Computed values

We ran DFT-r2SCAN on monoclinic Zn$_{3}$Au$_{4}$Cu$_{2}$ (space group C2/m) and found that its worst-axis resistivity scaling figure of merit ρ$_{0}$ × λ is 11.7 ×10⁻¹⁶ Ω m².
When RhPt12Sb3 (space group P4/mmm) is calculated with DFT-r2SCAN, the worst-axis resistivity scaling figure of merit ρ$_{0}$ × λ is 58.8 ×10⁻¹⁶ Ω m² and the current spin polarization is 0.0 %.
We ran DFT-r2SCAN on tetragonal Zn$_{2}$ZrHf (space group P4/mmm) and found that its worst-axis resistivity scaling figure of merit ρ$_{0}$ × λ is 42.5 ×10⁻¹⁶ Ω m².
When hexagonal In$_{3}$CoLa$_{3}$Si$_{2}$ (space group P$\bar{6}$2m) is calculated with DFT-r2SCAN, the worst-axis resistivity scaling figure of merit ρ$_{0}$ × λ is 54.1 ×10⁻¹⁶ Ω m².
We ran DFT-r2SCAN on orthorhombic Cu$_{10}$ScLa (space group Pmmm) and found that its worst-axis resistivity scaling figure of merit ρ$_{0}$ × λ is 16.9 ×10⁻¹⁶ Ω m².
We ran DFT-r2SCAN on Y2MnIr4Ga3 (space group No. 115) and found that its worst-axis resistivity scaling figure of merit ρ$_{0}$ × λ is 32.0 ×10⁻¹⁶ Ω m².
When TaNbGe (space group Fmmm) is calculated with DFT-r2SCAN, the worst-axis resistivity scaling figure of merit ρ$_{0}$ × λ is 19.6 ×10⁻¹⁶ Ω m².
We ran DFT-r2SCAN on TmPt2Sn (space group P63/mmc) and found that its worst-axis resistivity scaling figure of merit ρ$_{0}$ × λ is 26.5 ×10⁻¹⁶ Ω m².
When La6Ru2Zn (space group C2/m) is calculated with DFT-r2SCAN, the worst-axis resistivity scaling figure of merit ρ$_{0}$ × λ is 40.6 ×10⁻¹⁶ Ω m².
We ran DFT-r2SCAN on tetragonal Sn$_{2}$PtPd$_{9}$ (space group P4/mmm) and found that its worst-axis resistivity scaling figure of merit ρ$_{0}$ × λ is 21.1 ×10⁻¹⁶ Ω m².
We ran DFT-r2SCAN on Ba7Ga4Ge9 (space group Fmm2) and found that its worst-axis resistivity scaling figure of merit ρ$_{0}$ × λ is 136 ×10⁻¹⁶ Ω m².
We ran DFT-r2SCAN on hexagonal SnAlBa (space group P$\bar{6}$m2) and found that its worst-axis resistivity scaling figure of merit ρ$_{0}$ × λ is 48.1 ×10⁻¹⁶ Ω m².
When tetragonal Ir$_{2}$NiHf (space group P4/mmm) is calculated with DFT-r2SCAN, the worst-axis resistivity scaling figure of merit ρ$_{0}$ × λ is 12.7 ×10⁻¹⁶ Ω m².
We ran DFT-r2SCAN on orthorhombic Pd$_{6}$Ba$_{5}$ (space group Cmmm) and found that its worst-axis resistivity scaling figure of merit ρ$_{0}$ × λ is 131 ×10⁻¹⁶ Ω m².
We ran DFT-r2SCAN on tetragonal ZnAgYLa (space group P4mm) and found that its worst-axis resistivity scaling figure of merit ρ$_{0}$ × λ is 20.6 ×10⁻¹⁶ Ω m² and its current spin polarization is -12 %.
We ran DFT-r2SCAN on ScNi3As2 (space group C2/m) and found that its worst-axis resistivity scaling figure of merit ρ$_{0}$ × λ is 35.4 ×10⁻¹⁶ Ω m².
When hexagonal Zn$_{3}$Au$_{2}$IrZr$_{3}$ (space group P$\bar{6}$2m) is calculated with DFT-r2SCAN, the worst-axis resistivity scaling figure of merit ρ$_{0}$ × λ is 40.3 ×10⁻¹⁶ Ω m².
We ran DFT-r2SCAN on LiBa3Os2O9 (space group P63/mmc) and found that its worst-axis resistivity scaling figure of merit ρ$_{0}$ × λ is 189 ×10⁻¹⁶ Ω m² and its current spin polarization is 100 %.
When Cr2NiIr2 (space group C2/m) is calculated with DFT-r2SCAN, the worst-axis resistivity scaling figure of merit ρ$_{0}$ × λ is 20.1 ×10⁻¹⁶ Ω m².
When hexagonal GaZr$_{2}$ (space group P6$_{3}$/mmc) is calculated with DFT-r2SCAN, the worst-axis resistivity scaling figure of merit ρ$_{0}$ × λ is 16.6 ×10⁻¹⁶ Ω m².
When tetragonal PtPd$_{5}$Fe$_{4}$ (space group P4/mmm) is calculated with DFT-r2SCAN, the worst-axis resistivity scaling figure of merit ρ$_{0}$ × λ is 16.8 ×10⁻¹⁶ Ω m² and the current spin polarization is 35 %.
We ran DFT-r2SCAN on hexagonal Rh$_{3}$YbB$_{2}$ (space group P6/mmm) and found that its worst-axis resistivity scaling figure of merit ρ$_{0}$ × λ is 31.3 ×10⁻¹⁶ Ω m².
When Ca3Ni2Ge8 (space group Cmmm) is calculated with DFT-r2SCAN, the worst-axis resistivity scaling figure of merit ρ$_{0}$ × λ is 62.8 ×10⁻¹⁶ Ω m².
When orthorhombic FePt$_{2}$Ge (space group Fmmm) is calculated with DFT-r2SCAN, the worst-axis resistivity scaling figure of merit ρ$_{0}$ × λ is 32.3 ×10⁻¹⁶ Ω m².